Calculations on a surface Ru atom (bonded to 6 Al and 4 Ru, and to Ge and Cl of the adsorbate; 0.2 Å above the adsorbate-free surface's top heavy atom) beside reacted GeCl4 (split into ClGe (on Ru) and 3 × Cl (on Al and Ru)) on bare RuAl(110) (coverage 1.00 per nm²) with r2SCAN+rVV10 (remark: other products may be lower) yield a shortest Ru–Al bond of 2.55 Å, a longest Ru-Al bond distance of 2.73 Å, a minimum bond distance r_min(Ru–Ru) of 2.91 Å, a length of the longest ruthenium–ruthenium bond of 3.13 Å, a d(Ru–Ge_ads) of 2.42 Å and a d(Ru–Cl_ads) of 2.47 Å.